DFT results

| Formula | Space group | Case | Method | Density of states within about 0.4 eV of the Fermi energy [states/eV per atom] |
|---|---|---|---|---|
| Ga6N5As | Cm, No. 8 | neutral oxygen in an interstitial position, 24 atoms/cell | DFT-r2SCAN | 0.026 |
| Ba2Au3Zn4Ge | P-4m2, No. 115 | silver atom occupying a gold lattice site (5-fold site), with 16.7% silver | DFT-HSE06 | 0.373 |